Calculated properties

monoclinic TiMo₂NiGe₈ [Pm], -3% (010) biaxial strain; DFT (PBE); unit-cell edge length a: 6.392 Å; lattice constant b: 3.583 Å; c: 8.241 Å; calculated density: 7.765 g/cm3; mean NN distance: 2.543 Å; shortest Ti–neighbor distance in the first coordination shell: 2.546 Å
rhombohedral In₂PSb [R3m], pressurized to 2 GPa; DFT (PBEsol); unit-cell edge length a: 4.313 Å; c: 21.28 Å; calculated density: 5.554 g/cm3; mean NN distance: 2.585 Å; shortest In–neighbor distance in the first coordination shell: 2.515 Å; maximum distance from In to its first-shell neighbors: 2.774 Å